Calculated properties

tetragonal Be3ZnO4 (I-42m) / DFT (r2SCAN) / maximum polar LO phonon wavenumber: 973 cm⁻¹
Sr2CuO2I2 (I4/mmm) / r2SCAN+rVV10 / shortest Cu–O bond length: 2.01 Å / shortest Sr–O bond length: 2.60 Å / shortest Sr–I bond length: 3.33 Å
D023 MnPd3 (I4/mmm), at 600 K / DFT (r2SCAN) (remark: metallic, and in good metals electrons carry most of the heat; by PBEsol, their part is 43 W/(m K) at 300 K; the lattice part leaves out scattering by electrons, so may be too high) / κ_lat: 2.6 W m-1 K-1 / lattice thermal conductivity without isotope scattering: 2.6 W m-1 K-1 / phonon thermal conductivity for a grain size of 100 nm: 2.3 W m-1 K-1 / thermal diffusivity of the lattice: 0.94 mm²/s / volumetric specific heat at constant volume: 2.76 MJ/(m³ K) / Cv-weighted anharmonic phonon linewidth as % of frequency: 3.9
BaPtF (R-3m) / r2SCAN with spin–orbit coupling (remark: The undoped crystal's own electrons and holes change the coefficient by 10 μV/K or more up to 10¹⁹ per cm³ at 600 K and up to 10²⁰ at 900 K, and the second set's often at heavier doping and lower temperature too. Those values, of which some even have their sign reversed, hang on the gap, and on giving electrons and holes the same relaxation time. r2SCAN usually makes a gap too narrow. HSE06 gives these bands a gap of 0.75 eV) / ratio of a-axis electrical conductivity to relaxation time at 300 K without doping: 0.00048 ×10¹⁸ per Ω m s / ratio of a-axis electrical conductivity to relaxation time at 600 K without doping: 0.13 ×10¹⁸ per Ω m s / ratio of a-axis electrical conductivity to relaxation time at 900 K without doping: 1.0 ×10¹⁸ per Ω m s / intrinsic σ/τ along c at 300 K: 0.00027 ×10¹⁸ per Ω m s / intrinsic σ/τ along c at 600 K: 0.071 ×10¹⁸ per Ω m s / intrinsic σ/τ along c at 900 K: 0.52 ×10¹⁸ per Ω m s
triclinic PdAs2F12 (P-1) / r2SCAN+rVV10 and HSE06 / strongest infrared line wavenumber: 595 cm⁻¹ / intensity of the strongest infrared line: 455 km/mol / sum of infrared (IR) band intensities: 3524 km/mol / maximum polar LO phonon wavenumber: 786 cm⁻¹
La3AlSe6 (Cmc21) / r2SCAN+rVV10 and r2SCAN / max. longitudinal piezo coefficient e: 0.09 C/m² / effective d33 along the optimum direction: 1.5 pC/N / highest shear-mode piezoelectric charge coefficient: 3.0 pC/N / hydrostatic charge coefficient dh (absolute value): 1.6 pC/N / piezoelectric voltage constant g33 maximized over crystal orientation: 13.0 mV m/N / maximum thickness-mode electromechanical coupling coefficient k_t²: 0.1 %
rhombohedral TbRbS2 (R-3m), electron transport / r2SCAN with spin–orbit coupling / Seebeck coefficient α for a doping density of 1e+18/cm³ at 300 K: -531 μV K⁻¹ / Seebeck coefficient α for a doping density of 1e+19/cm³ at 300 K: -335 μV K⁻¹ / Seebeck coefficient α for a doping density of 1e+20/cm³ at 300 K: -153 μV K⁻¹ / Seebeck coefficient α for a doping density of 1e+21/cm³ at 300 K: -42 μV K⁻¹
Ca2Sc2Si2O (I4/mmm), electrons / r2SCAN with spin–orbit coupling (remark: The undoped crystal's own electrons and holes change the coefficient by 10 μV/K or more up to 10²⁰ per cm³ at 300 K, up to 10²¹ at 600 K and up to 10²¹ at 900 K, and the second set's often at heavier doping and lower temperature too. Those values hang on the overlap, and on giving electrons and holes the same relaxation time. r2SCAN can close a real gap) / maximum PF/τ at 300 K: 2.7 ×10¹⁰ W/(m K² s) / maximum PF/τ at 600 K: 4.4 ×10¹⁰ W/(m K² s) / maximum PF/τ at 900 K: 5.8 ×10¹⁰ W/(m K² s)
orthorhombic silver(III) oxide (Fdd2), electron transport / r2SCAN with spin–orbit coupling (remark: The undoped crystal's own electrons and holes change the coefficient by 10 μV/K or more up to 10¹⁸ per cm³ at 600 K and up to 10¹⁹ at 900 K, and the second set's often at heavier doping and lower temperature too. Those values hang on the gap, and on giving electrons and holes the same relaxation time. r2SCAN usually makes a gap too narrow. HSE06 gives these bands a gap of 1.71 eV) / Seebeck coefficient α for a doping density of 1e+18/cm³ at 600 K: -581 μV K⁻¹ / Seebeck coefficient α for a doping density of 1e+19/cm³ at 600 K: -479 μV K⁻¹ / Seebeck coefficient α for a doping density of 1e+20/cm³ at 600 K: -286 μV K⁻¹ / Seebeck coefficient α for a doping density of 1e+21/cm³ at 600 K: -110 μV K⁻¹
tetragonal CdCu2SiS4 (I-42m) / DFT (r2SCAN) / frequency of the most intense Raman mode: 281 cm⁻¹ / area percentage of the strongest Raman peak: 37 / scattering efficiency of the strongest Raman-active phonon: 2100 ×10⁻⁹ per cm per sr / total Raman scattering efficiency: 5600 ×10⁻⁹ per cm per sr / mean ε∞: 6.81
monoclinic TiSrGe2O7 (C2), temp. 600 K / DFT (r2SCAN) / 3rd-order/2nd-order force ratio in percent for thermal displacements with classical statistics: 21 / four-phonon share of heat-carrying phonon scattering in per cent: 18 / wave-like tunneling share of κL in percent: 34
triclinic OsZnSrO5 (P-1) / DFT (r2SCAN) / shortest Os–O bond length: 1.87 Å / shortest Zn–O bond length: 1.90 Å / shortest Sr–O bond length: 2.48 Å
ZnCoSnO4 (Imma) / r2SCAN+U / specific isochoric heat capacity cv at T = 298 K: 0.443 J/g·K
chalcopyrite AgInSe2 (I-42d), holes / r2SCAN with spin–orbit coupling (remark: The undoped crystal's own electrons and holes change the coefficient by 10 μV/K or more up to 10¹⁸ per cm³ at 600 K and up to 10¹⁹ at 900 K, and the second set's often at heavier doping and lower temperature too. Those values, of which some even have their sign reversed, hang on the gap, and on giving electrons and holes the same relaxation time. r2SCAN usually makes a gap too narrow. HSE06 gives these bands a gap of 0.90 eV) / Seebeck coefficient α for a doping density of 1e+18/cm³ at 600 K: 238 μV K⁻¹ / Seebeck coefficient α for a doping density of 1e+19/cm³ at 600 K: 391 μV K⁻¹ / Seebeck coefficient α for a doping density of 1e+20/cm³ at 600 K: 224 μV K⁻¹ / Seebeck coefficient α for a doping density of 1e+21/cm³ at 600 K: 106 μV K⁻¹
trigonal TiCaTeO6 (P312), hole carriers / HSE06 with spin–orbit coupling (remark: The holes are so heavy that they may hop rather than move in bands, which the calculation assumes) / Seebeck coefficient α for a doping density of 1e+18/cm³ at 600 K: 836 μV K⁻¹ / Seebeck coefficient α for a doping density of 1e+19/cm³ at 600 K: 638 μV K⁻¹ / Seebeck coefficient α for a doping density of 1e+20/cm³ at 600 K: 440 μV K⁻¹ / Seebeck coefficient α for a doping density of 1e+21/cm³ at 600 K: 241 μV K⁻¹
rhombohedral Ga4HgSb4Te (R3m), temp. 600 K / r2SCAN+rVV10 / wavenumber below which modes carry 50% of the heat in a polycrystal with 100 nm grains: 58 cm⁻¹ / wavenumber below which modes carry 90% of the heat in a polycrystal with 100 nm grains: 94 cm⁻¹